Simulation summary

| formula | case | theory | remark | base-10 logarithm of the forward reaction rate constant in s⁻¹ at 200 °C | base-10 logarithm of the forward reaction rate constant in s⁻¹ at 300 °C | base-10 logarithm of the forward reaction rate constant in s⁻¹ at 400 °C | log10 of the reverse rate coefficient in s⁻¹ per surface site at 300 °C, for unit coverages of the reacting species | log10 of the reactive uptake coefficient per gas-surface collision at T = 300 °C |
|---|---|---|---|---|---|---|---|---|
| the reaction Co(acac)3* → Co(acac)2* + acac* on Co/Si-terminated CoSi(100) | acac: acetylacetonate | harmonic transition-state theory on rev-vdW-DF2 | this method missed its lab check on barriers; no saddle, and the path may rise further | 4.6 | 6.2 | 7.3 | -9.3 | 0.0 |